First-principles data

Formula	Space group	System	Theory	Result	lab value
orthorhombic silicon diselenide	-	Mn incorporated on the Si sublattice (Mn_Si), on 1 of 12 sublattice sites	DD-r2SCANH	calculated widest gap in the density of states around EF 1.655 eV; calculated electronic gap between occupied and empty levels 1.439 eV; net spin magnetic moment per cell 3 μ_B; maximum local spin moment 3.779 μ_B	undoped SiSe2 (phase not stated): band gap 2.4 eV
orthorhombic WYN3	Cmcm, No. 63	neutral vacant N site (Vac_N) (4-fold site), 30-atom supercell, referenced to the pure elements	MACE-MPA-0 (machine-learned potential)	energy of formation 2.4 eV	-